Computed values

Task: estimate the PBE0-D3(BJ) on r2SCAN+rVV10 geometries result for the reaction Si-O + H2O → Si-OH + H-O of one molecule with one Si-O bond in amorphous SiO2 of low density (at the bond with the lowest transition state found) (remark: barely checked against measurements; the glass is a bond-switching model; probably about 0.2 eV too low, to judge by coupled cluster on molecules).
Answer: activation energy relative to the molecule's lowest-energy state next to the bond 0.96 eV